| Compound | Symmetry | System | Theory | Ionization potential [eV] | measured |
|---|---|---|---|---|---|
| Pb3S2Se | P21/m | (010) surface, 8.4 Å film | r2SCAN | 4.77 | - |
| ScSe2 | C2/m, No. 12 | (0 0 1) face, 15.7 Å film | HSE06 | 5.63 | - |
| GaS | Pnnm, No. 58 | (1 0 0) face, 10.4 Å film | r2SCAN | 5.85 | GaS (P63/mmc): ionisation energy 6.5 eV |
| KLi2AsBr6 | R-3, No. 148 | (11-20) face, 13.4 Å film | PBEsol+D3 | 6.58 | - |
| MgHgZn2S4 | R3m, No. 160 | (11-20) face, 9.8 Å film | r2SCAN | 5.96 | - |
| In3Ga3S2Te4 | Cm, No. 8 | two-dimensional crystal, 1 layer | LDA | 5.34 | - |
| KAuTe2 | P4/mbm, No. 127 | (1 0 0) face, 16.1 Å film | HSE06 | 5.54 | - |
| BaCuBi | P-6m2, No. 187 | (11-20) face, 4.6 Å film | PBEsol | 3.06 | - |